DFT results

formula, space group, system, functional, remark, surface energy [J/m²]
Ga2Al3O8, C2/m, "(100) face, 9.0 Å film", HSE06 hybrid DFT, doubtful: it includes the strain energy of another functional's geometry, 1.1
SnGeTe2, Fdd2, "(100) face, 15.1 Å film", DFT (PBEsol), -, 0.4
NbW5Mo4, P4/mmm, "(110) face, 6.7 Å film", r2SCAN+SOC, doubtful: it includes the strain energy of another functional's geometry, 3.3
ScZrTaO6, P42nm, "(100) face, 4.8 Å film", HSE06 hybrid DFT, -, 1.1